Simulation summary

ScAsTe (#129) by PET-OMAD-S (machine-learned potential) => volume 21.3 Å³ per atom
HfFe2Al (Fm-3m) by PBEsol => lattice parameter a 5.944 angstrom, ρ_calc 10.03 g cm⁻³, average nearest-neighbor distance 2.574 angstrom
VCo (#129) by r2SCAN-L => net spin moment 0.49 μB/atom
Nb4Mo8IrRh3 (Cm), +3% biaxial strain in the (001) plane by HSE06 => volume 16.3 Å³ per atom